With HSE06 hybrid DFT, we obtain for an O vacancy near the interface of amorphous ZrO2 on amorphous SiO2 (4.7 Å into the amorphous ZrO2 from interface 2, at a site bonded to 2 Zr, Fermi level at the VBM of amorphous ZrO2, against O2 molecules) (remark: one site in one model; includes a wider rearrangement of the stack; not converged with the cell's size; an unsure charge correction; a lower structure may be missing; not checked against measurements) a defect formation energy E$_{f}$ for q = +2 of -2.46 eV.

With RPBE//rev-vdW-DF2, we obtain for cyclo[C(CH3)(SiI)CHCHCHCH] adsorbed on Sc/Si-terminated ScSi(010) (axes c < a < b) (remark: the same calculation in rev-vdW-DF2 missed its lab check; some starts fell apart, so it may be short-lived) a ΔE$_{form}$ (ref. CH$_{4}$(g), SiH$_{4}$(g), HI(g), H$_{2}$(g)) of 7.60 eV.

Calculations on atomic H adsorbed on Si-terminated TaSi2(10-12) precovered with 7.9 CH3O per nm² (1.53 nm² cell) with rev-vdW-DF2 (remark: this method missed its lab check on clean surfaces; the surface itself rearranges; the layer rearranges into a lower form than its reference; the layer has a lower arrangement that the search missed; the search may have missed a lower arrangement of the layer; may include a further rebuilding of the surface) yield a reaction energy of formation from gaseous H$_{2}$ of -0.35 eV and a change in E$_{ads}$ with respect to the pristine surface (positive = less strongly bound) of 0.01 eV.

With rev-vdW-DF2, we obtain for ZrHCl$_{3}$ on Al-terminated ZrAl$_{3}$(110) with the ZrAl₃-type (D0₂₃) structure (remark: this method missed its lab check) a formation energy E$_{f}$ with respect to solid zirconium and gaseous HCl and H$_{2}$ of -6.45 eV.

With HSE06 hybrid DFT, we obtain for interstitial Na near the interface of amorphous Al2O3 on amorphous InGaZn4O7 (1.4 Å into the amorphous Al2O3 from interface 1, bonded to 6 O at charge +1, Fermi level at the VBM of amorphous InGaZn4O7, against bcc Na) (remark: one site in one model; a hybrid's energy for a metal is a doubtful reference; not checked against measurements) a defect formation energy E$_{f}$ for q = +1 of -3.27 eV.

With optB88-vdW//rev-vdW-DF2, we obtain for cyclo[CCH$_{2}$CH$_{2}$CHCHCH$_{2}$CH$_{2}$CH] on O-covered Ir(211), θ(O) = 3.7 nm⁻² (periodic surface cell of 1.09 square nanometres) (remark: the same calculation in rev-vdW-DF2 missed its lab check on clean surfaces) a formation energy w.r.t. CH$_{4}$(g) + H$_{2}$(g) of 6.45 eV and a change in E$_{ads}$ with respect to the pristine surface (positive = less strongly bound) of 1.04 eV.

With RPBE//rev-vdW-DF2, we obtain for NH2NH adsorbed on Mo(321) precovered with 9.0 CO per nm² (1.11 nm² cell) (remark: the same calculation in rev-vdW-DF2 missed its lab check on clean surfaces; the layer rearranges into a higher form than its reference, and a lower one may exist; the layer has a lower arrangement that the search missed; the search may have missed a lower arrangement of the layer) a formation energy w.r.t. NH$_{3}$(g) + H$_{2}$(g) of 1.23 eV and a change in E$_{ads}$ with respect to the pristine surface (positive = less strongly bound) of 0.69 eV.

With r2SCAN+rVV10//rev-vdW-DF2, we obtain for Cp adsorbed on Si-terminated PtSi(011) (axes b < a < c) precovered with 15.8 Si per nm² (1.58 nm² cell) (remark: the same calculation in rev-vdW-DF2 missed its lab check on clean surfaces; the search may have missed a lower arrangement of the layer) a formation energy w.r.t. CH$_{4}$(g) + H$_{2}$(g) of 5.47 eV and a change in E$_{ads}$ with respect to the pristine surface (positive = less strongly bound) of 0.20 eV.

Calculations on atomic Al adsorbed on Rh(100) with RPBE//rev-vdW-DF2 (remark: the same calculation in rev-vdW-DF2 missed its lab check) yield an E$_{f}$ vs. bulk Al of -1.43 eV.

Calculations on CH$_{3}$C(CH$_{2}$)N on the (001) face of Al/Cu-terminated η2-CuAl in the b < c < a setting with rev-vdW-DF2 (remark: this method missed its lab check) yield a formation energy taking CH$_{4}$(g), NH$_{3}$(g) and H$_{2}$(g) as reference states of 1.75 eV.

Calculations on Al(CH3)2 adsorbed on Al-terminated RuAl(100) precovered with 5.6 Cl per nm² (1.07 nm² cell) with RPBE//rev-vdW-DF2 (remark: the same calculation in rev-vdW-DF2 missed its lab check on clean surfaces; the search may have missed a lower arrangement of the layer) yield a formation energy E$_{f}$ with respect to solid aluminum and gaseous CH$_{4}$ and H$_{2}$ of 0.86 eV and a change in E$_{ads}$ with respect to the pristine surface (positive = less strongly bound) of -0.59 eV.

Calculations on Hf(CH3)(NH2)Cp2 adsorbed on Hf/N-terminated HfN(100) with optB88-vdW//rev-vdW-DF2 (remark: the same calculation in rev-vdW-DF2 missed its lab check) yield a formation energy (reference phases: Hf(s), CH$_{4}$(g), NH$_{3}$(g), H$_{2}$(g)) of 7.18 eV.

With HSE06 hybrid DFT, we obtain for interstitial O near the interface of amorphous HfO2 on amorphous InGa3Zn2O8 (3.1 Å into the amorphous HfO2 from interface 1, bonded to 1 Hf + 2 O at charge +2, bonded to 4 Hf at charge -2, Fermi level at the VBM of amorphous InGa3Zn2O8, against O2 molecules) (remark: one site in one model; its depth differs with its charge; not checked against measurements) a defect formation energy E$_{f}$ for q = +2 of -2.54 eV.

With optB88-vdW//rev-vdW-DF2, we obtain for Hf(cyclo[CCHCHCHCH])CpCl2 adsorbed on Si-terminated HfSi(210) (axes b < c < a) (remark: the same calculation in rev-vdW-DF2 missed its lab check; an adsorbate's ring lies on the surface, and has nearly left its metal) a formation energy (reference phases: Hf(s), CH$_{4}$(g), HCl(g), H$_{2}$(g)) of 4.74 eV.

With r2SCAN+rVV10//rev-vdW-DF2, we obtain for SiH2I adsorbed on Si-terminated CoSi2(111) precovered with 2.7 Me-amd per nm² (1.49 nm² cell, Me-amd: N,N'-dimethylacetamidinate) (remark: the same calculation in rev-vdW-DF2 missed its lab check on clean surfaces; an adsorbed state may be short-lived; the layer has a lower arrangement that the search missed) a formation energy taking SiH$_{4}$(g), HI(g) and H$_{2}$(g) as reference states of -2.04 eV.

Calculations on CHOH/Ni$_{2}$Al$_{3}$(10$\bar{1}$1) (Al-terminated) with r2SCAN+rVV10//rev-vdW-DF2 (remark: the same calculation in rev-vdW-DF2 missed its lab check) yield a formation energy taking CH$_{4}$(g), H$_{2}$O(g) and H$_{2}$(g) as reference states of 1.17 eV.